DFT results

According to DFT (r2SCAN), an O atom (bonded to 1 In and 3 Zn; 3.13 Å from the defect) at an O vacancy holding two H (charge +2; as one H on metal and a hydroxyl; the missing O was bonded to 2 In and 1 Zn; nearest metals Zn at 1.9 Å, In at 2.3 Å, In at 2.5 Å, Zn at 2.7 Å and In at 3.4 Å) in non-crystalline In-Zn oxide of metal composition In:Zn = 5:1 (remark: not checked against measurements; a learned potential made the glass; without the cell's charged background, about 0.2 eV higher per unit of positive charge; with the core hole its sign may differ) has an initial-state chemical shift of the O 1s binding energy from its mean in the defect-free film of 0.33 eV and an initial-state ΔBE(O 1s) vs. the same atom without the defect of 0.09 eV.
At the PBEsol on HSE06 geometries level, Na_Zn–S_O in ZnO (charge 0, spin 1/2, about C3v symmetry, nucleus: O with 4 Zn at 1.96 to 1.98 Å, 3.21 Å from the atom with the most spin, mean of 3 alike) (remark: this charge is never the stable one; not a gapped ground state in this method) shows a ¹⁷O isotropic hyperfine coupling constant of -4.02 MHz, an anisotropic ¹⁷O hyperfine coupling constant b (A∥ = a + 2b) of -6.00 MHz and a spin density integrated over the atom's Voronoi cell of 0.039 electrons.